DFT results

CaCuO2 (P4/mmm), +3.6% biaxial strain in the (001) plane, other dimensions held / DFT (r2SCAN) / density of states within about 0.2 eV of the Fermi level: 0.187 states/eV per atom / mean Fermi velocity: 6.430 10⁵ m/s